compound	symmetry	system	method	remark	result
TiHf₃S₂Se₆	P3m1	neutral vacancy on the hafnium sublattice (site 1 of 3), 48-atom simulation cell, with respect to the elemental phases	PET-OMat-S+D3(BJ) (machine-learned potential)	-	formation energy 6.8 eV
CuScSr₂O₆	Fm3̄m	-	r2SCAN	-	density of states within about 0.4 eV of the Fermi level 0.451 states/eV per atom
ZnMg₃O₄	Imm2	(100)-oriented surface, 5.2-Å-thick slab	rigid-ion Morse (force field)	-	surface energy 1.2 J/m²
GaInCu₂Te₄	I4̄2m	cadmium at the indium position, substitution level 1/4	SCAN	doubtful: it includes the strain energy of another functional's geometry	substitution energy 0.1 eV